Task: estimate the PET-OMat-S (machine-learned potential) result for hcp Ir [P63/mmc] (+3.6% biaxial strain in the (11-20) plane, other dimensions held) (remark: without LO-TO splitting).
Answer: highest phonon wavenumber at q = 0 (without LO–TO splitting) 157 cm⁻¹

Q: What does MACE-MPA-0 (machine-learned potential) give for PbZnSnS3 (lead zinc tin sulfide) [P3m1] (remark: doubtful: it relaxed to a cell whose proportions differ from the given one's by over 8%)?
A: The E_form is -0.45 eV atom⁻¹.

Q: What does DFT (r2SCAN) give for HHgOF [Pnma]?
A: The reciprocal of the direction-averaged inverse hole effective mass is 1.448 mₑ.

Task: estimate the optB86b-vdW result for In4HfO8 (indium hafnium oxide) [C2/m].
Answer: calculated energy gap 1.65 eV

Q: What does SCAN+rVV10 give for LiZnBiF6 [P3]?
A: The electron effective mass m* is 0.70 mₑ.

Task: estimate the hybrid DFT (HSE06) result for HgMg3Se3Te [P3m1].
Answer: electron effective mass m* 0.15 mₑ

Q: What does BEEF-vdW give for ZrPt2S2Te4 [P3m1] (+2.25% biaxial strain in the (0001) plane)?
A: The volume per atom is 26.2 Å3/atom.

Q: What does non-SCC DFTB (tight binding) give for SiO2 [C2221] (+3.6% shear strain between [100] and [010])?
A: The energy difference ΔE with respect to the unstrained lattice is 1.311 meV per atom and the shear stress is 0.853 GPa.

Task: estimate the rev-vdW-DF2 result for GaBNAs [P-6m2] (-3% biaxial strain in the (0001) plane) (remark: doubtful: the gap is so narrow that the bands may be crossed or inverted).
Answer: calculated lowest direct bandgap 0.279 eV

Q: What does hybrid DFT (HSE06) give for Zr2SiGeO8 [I-4m2]?
A: The calculated energy gap is 6.47 eV.

Q: What does DFT (PBEsol) give for MnRh4 intermetallic [I4/m] (remark: not the ground state)?
A: The volume per atom is 13.3 Å3/atom.

Q: What does DFT (LDA) give for K2Sn2PSb [P3m1] (on the lattice of Rb2Sn2PSb) (remark: without LO-TO splitting)?
A: The highest phonon wavenumber at q = 0 (without LO–TO splitting) is 272 cm⁻¹.

Q: What does MACE-MPA-0 (machine-learned potential) give for NiAuSn intermetallic [I4/mmm]?
A: The elastic modulus C44 is 13.22 GPa, the Poisson's ratio (Voigt–Reuss–Hill average) is 0.399, the longitudinal sound speed in the polycrystalline material is 3.193 km s⁻¹, the vt (polycrystal) is 1.306 km s⁻¹ and the Debye temperature from elastic constants is 168.6 K.

Q: What does DFT (PBEsol) give for CsCdBiCl6 (cesium cadmium bismuth chloride) [P312]?
A: The elastic modulus C33 is 13.20 GPa, the elastic modulus C44 is 5.61 GPa, the Poisson's ratio (Voigt–Reuss–Hill average) is 0.345, the longitudinal sound speed in the polycrystalline material is 2.404 km s⁻¹, the vt (polycrystal) is 1.169 km s⁻¹ and the Debye temperature from elastic constants is 119.2 K.

Task: estimate the DD-r²SCANH result for CdZnTe2 [I-42d].
Answer: calculated energy gap 1.95 eV

Task: estimate the DFT (PBEsol) result for SnGe2Si2 [R3m].
Answer: volume per atom 23.8 Å3/atom

Task: estimate the LAK result for hexagonal HfB2.
Answer: calculated energy gap 0.00 eV
Experiment gives HfB2 (P6/mmm) a band gap of 0 eV (a metal, no gap).

Task: estimate the hybrid DFT (HSE06) result for BaSrBi2S5 (barium strontium bismuth sulfide) [Cm].
Answer: calculated lowest direct bandgap 2.059 eV

Q: What does hybrid DFT (HSE06) give for RbK2TlBr4 (rubidium potassium thallium bromide) [P2/m] (on the lattice of RbK2TlCl4)?
A: The calculated lowest direct bandgap is 4.644 eV.

Q: What does hybrid DFT (HSE06) give for Li2AlRhO4 [P2/m]?
A: The calculated lowest direct bandgap is 3.643 eV, the reciprocal of the direction-averaged inverse hole effective mass is 2.025 mₑ, the Hill shear modulus is 83.81 GPa, the E_Hill is 211.6 GPa, the Poisson's ratio (Voigt–Reuss–Hill average) is 0.263 and the longitudinal sound speed in the polycrystalline material is 7.234 km s⁻¹.

Q: What does DFT (LDA) give for CuAgGa2Br8 (copper silver gallium bromide) [C2] (at 1.5 GPa)?
A: The volume per atom is 26.0 Å3/atom.

Task: estimate the SevenNet-l3i5 (machine-learned potential) result for PbGe2Si2 [R3m].
Answer: volume per atom 26.2 Å3/atom

Task: estimate the PET-MAD-S 1.6 (machine-learned potential) result for PbGe2 (lead germanide) [I4_1/amd] (remark: without LO-TO splitting).
Answer: highest phonon wavenumber at q = 0 (without LO–TO splitting) 239 cm⁻¹

Task: estimate the Stillinger-Weber (force field) result for CdHgSeTe [R3m] (+3% biaxial strain in the (0001) plane) (remark: without LO-TO splitting).
Answer: highest phonon wavenumber at q = 0 (without LO–TO splitting) 230 cm⁻¹

Q: What does DFT (PBEsol) give for Cr8NiPd intermetallic [Cmmm] (remark: doubtful)?
A: The volumetric mass density is 8.384 g/cc, the mean nearest-neighbour distance is 2.433 Å, the cell length a is 3.972 Å, the b-axis lattice constant is 20.11 Å, the c-axis length is 2.882 Å and the average bond length from Ni to its 8 closest atoms is 2.473 Å.

Task: estimate the DFT (LDA) result for CaMnBr5Cl [P1] (remark: doubtful: it includes the strain energy of another functional's geometry).
Answer: excess enthalpy over a mechanical mixture of C2 CaMnCl6 and C2 CaMnBr6 -4.671 meV per atom

Q: What does DFT (PBEsol) give for Na3UO4 [I4/mmm]?
A: The volume per atom is 13.3 Å3/atom.

Task: estimate the DFT (r2SCAN) result for ZrSn3S8 (zirconium tin sulfide) [R-3m] (remark: without LO-TO splitting).
Answer: highest phonon wavenumber at q = 0 (without LO–TO splitting) 332 cm⁻¹

Task: estimate the DFT (PBEsol) result for Rb2K2CdP2 [R-3m].
Answer: E_form -0.31 eV atom⁻¹

Task: estimate the SevenNet-0 (machine-learned potential) result for In3Al2AsSb4 [R3m].
Answer: volume per atom 32.5 Å3/atom

Q: What does MACE-MPA-0 (machine-learned potential) give for MgAu5As (magnesium gold arsenide) [P4/mmm]?
A: The volume per atom is 19.2 Å3/atom.

Task: estimate the GLLB-SC result for PbSnS3 (lead tin sulfide) [C2/m] (on the lattice of BaSnS3).
Answer: calculated lowest direct bandgap 1.528 eV
Measurements on unstrained PbSnS3 (orthorhombic, Pnma) find a band gap of 1.05 eV.